Calculated properties

Compound & Symmetry & Functional & Result \\
\hline
Co2PtB & Cmcm & r2SCAN & density 12.76 g/cm³; energy above competing phases 99 meV/atom; cohesive energy 5.45 eV/atom; states at Fermi level 0.66 per eV per atom \\
MnAlBO5 & Pnnm & r2SCAN+U & volume 10 Å³ per atom \\
CaSc2Si2 & Cmce & r2SCAN & energy of formation -0.7 eV per atom \\
ordered Cs0.5Rb0.5Sc3In3NO2F20 & P-1 & r2SCAN & energy of formation -3.1 eV per atom \\